Simulation summary

1. Ni2GeO4 (Fd-3m), neutral H interstitial, 28-atom cell: DFT (PBEsol) largest shift of a host atom 0.270 Å
2. iron disilicide (No. 123), neutral B$_\text{i}$ center, 24-atom cell: DFT (PBE) largest shift of a host atom 0.194 Å
3. ordered Hf$_{0.25}$Zr$_{0.75}$O$_2$ (No. 25), neutral Li$_\text{i}$ center, 24-atom cell: DFT (PBEsol) largest shift of a host atom 0.179 Å
4. half-Heusler LuNiSb, neutral O$_\text{i}$ center, 24-atom cell: DFT (r2SCAN) largest shift of a host atom 0.477 Å
5. 4H-silicon carbide, neutral Si$_\text{i}$ center, 32-atom cell: DFT (PBE) largest shift of a host atom 0.198 Å
6. 3R graphite (carbon), neutral Li$_\text{i}$ center, under -0.75% of biaxial strain in the (0001) plane, 32-atom cell: rev-vdW-DF2 largest shift of a host atom 0.237 Å
7. ordered Zn$_{0.5}$Cd$_{0.5}$Ga$_{0.5}$Al$_{1.5}$O$_4$ (No. 160), neutral F$_\text{i}$ center, 28-atom cell: DFT (r2SCAN) largest shift of a host atom 1.070 Å
8. GeSi5N8 (Pm), neutral Ge interstitial, 28-atom cell: DFT (PBE) largest shift of a host atom 0.143 Å